r2SCAN+rVV10 run on interstitial hydrogen close to the interface of a-HfO₂ on 1L WS₂, 4.3 Å into the amorphous HfO2 from interface 1, bonded to 1 Hf + 1 O at charge +1, bonded to 2 Hf at charge -1 (remark: one site in one model; a metastable level in HSE06; its depth differs with its charge; the same calculation in HSE06 missed its lab check) finished: trap level Et(0/-1) measured from EV of the WS₂ monolayer = 0.20 eV